Simulation summary

* Ga-Zn-O in the amorphous phase (Ga:Zn at. ratio 1:5), 12 non-hydroxyl O atoms (those within 4 Å of the defect) at interstitial H (charge +1; as a hydroxyl; nearest metals Zn at 2.4 Å, Zn at 2.6 Å, Zn at 2.6 Å, Zn at 3.0 Å and Ga at 3.0 Å): r2SCAN (remark: not checked against measurements; a learned potential made the glass; without the cell's charged background, about 0.2 eV higher per unit of positive charge) mean initial-state O 1s binding-energy shift (relative to the same atoms without the defect) 0.16 eV
* Li2RhAl (space group No. 216), grain-boundary-free, perfectly rough surfaces (p = 0), orientationally averaged: PBEsol + a Boltzmann size-effect model (remark: not checked against measurements; its bulk resistivity comes from a calculation that missed its lab check) square-wire resistivity at 295 K (5 nm wide) 25.2 μΩ cm, square-wire resistivity at 295 K (10 nm wide) 16.0 μΩ cm, square-wire resistivity at 295 K (20 nm wide) 11.4 μΩ cm, square-wire resistivity at 295 K (50 nm wide) 8.64 μΩ cm